Calculated properties

r2SCAN with a full core hole predicts that an O atom (neighbours Ga at 1.85 Å (which has 4 O), Zn at 1.89 Å (3 O), Zn at 1.98 Å (4 O); 3.93 Å from the defect) at an O vacancy (charge +2; the missing O was bonded to 2 Ga and 1 Zn; nearest metals Zn at 1.8 Å, Ga at 2.2 Å, Ga at 2.3 Å, Zn at 2.9 Å and Zn at 3.4 Å) in glassy InGaZnO4 (1 eV broadening, energy scale calibrated to ZnO's measured peak) (remark: such values missed their lab check; a learned potential made the glass) has an O K-edge onset energy (σ = 0.25 Mb) of 532.01 eV, a centre of gravity of the oxygen K-edge X-ray absorption spectrum over 528–548 eV of 538.45 eV, an O K-edge XAS peak position (1st of 3 peaks) of 533.1 eV, a photon energy of O K-edge absorption peak 2 of 3 of 535.6 eV and an E_peak (O K-edge absorption, peak 3 of 3) of 541.2 eV.